tantalum tungsten chromium phosphide TaWCr$_2$P$_4$ (Amm2), at 9 GPa / LDA / electronic DOS in a window of about ±0.2 eV centered on the Fermi energy 0.432 states/eV per atom
gamma′-TiCo$_3$ / PBEsol / lowest optical-branch frequency at the BZ center (negative for an imaginary mode) 190.1 1/cm
CaCoSi2O6 (C2/c), -2% uniaxial strain along [010] / MACE-MPA-0 (machine-learned potential) / E$_{strain}$ 1.635 meV per atom / longitudinal stress in uniaxial tension (+) or compression (−) -2.229 GPa
In-Ga compound InGa (Pm-3m) / PET-OMat-S (machine-learned potential) / energy per atom referenced to the C2/m structure 5.14 meV per atom
Si$_3$Ge$_2$Sn (Imm2), -2.4% uniaxial strain along [100] / PBE / computed direct gap E$_g$,dir 0.204 eV
barium tin tantalum oxide Ba$_3$SnTa$_2$O$_9$ (P6$_3$/mmc) / MACE-MPA-0 (machine-learned potential) / formation enthalpy -2.8 eV atom⁻¹
Nb-Ta-Mo compound NbTaMo$_2$ (Fm-3m), -3% biaxial strain in the (001) plane, other dimensions held / PBEsol / average nearest-neighbor distance 2.710 Å / d$_{min}$(Ta–first shell) 2.710 Å / first-shell Ta bond distance (max.) 2.710 Å
YScAuGa (F-43m) / PET-OMat-S (machine-learned potential) / incompressibility 79 GPa
scandium indium nitride Sc$_4$InN$_5$ (C2/m) / WC (remark: doubtful: it includes the strain energy of another functional's geometry) / formation enthalpy -1.8 eV atom⁻¹
cobalt nickel antimonide CoNiSb$_2$ (P4mm) / PBEsol / V/N 16 Å³/atom
GeSi3 (Cm), +0.5% uniaxial strain along [100] / PBEsol / lattice parameter a 20.28 Å / cell length b 3.888 Å / c lattice constant 6.731 Å / D$_{calc}$ 3.127 g/cc / average nearest-neighbor distance 2.366 Å / d$_{min}$(Si–first shell) 2.353 Å
Al$_2$PAs (R3m) / PBE / harmonic average of the effective mass of holes over crystal directions 0.281 m_0
face-centered cubic Pt / GFN1-xTB (tight binding) / C$_{11}$ 194.8 GPa / C$_{12}$ 193.9 GPa / C$_{44}$ -32.93 GPa; vs experiment: C11 = 346.7 GPa (single crystal, 300 K), C12 = 250.7 GPa (cubic, single crystal), C44 = 76.5 GPa (single crystal, 300 K)
C (Fd-3m) / PET-OMAD-S (machine-learned potential) (remark: without LO-TO splitting) / top zone-centre optical mode 1272 1/cm; vs experiment: highest zone-centre phonon = 1332 cm⁻¹ (diamond, single crystal, T2g, Raman)
SiO$_2$ (Fddd), +1% biaxial strain in the (001) plane / PBEsol / electron effective mass 0.52 m_0; vs experiment: SiO2 (amorphous): electron mass = 0.5 m_e (film, tunnelling effective mass, thermally grown thin oxide, Fowler-Nordheim tunnelling)
Cr-Ru-Pt-Cd compound CrRuPt$_2$Cd$_2$ (R3m) / r2SCAN / maximum spin magnetic moment on a single atom 3.608 μB